Computed values

orthorhombic In3GaP3Bi [Pmm2, orthorhombic]; r2SCAN meta-GGA; electronic density of states near the Fermi level (within about 0.2 eV): 0.024 states/eV per atom